Calculated properties

| compound | space group | theory | remark | ΔEf [eV atom⁻¹] |
|---|---|---|---|---|
| ordered Ga0.5Al0.5P | Cm, No. 8 | PBE+D3(BJ) | doubtful: it includes the strain energy of another functional's geometry | -0.48 |
| Bi3SbPO4Cl | Cm, No. 8 | PBE | - | -0.94 |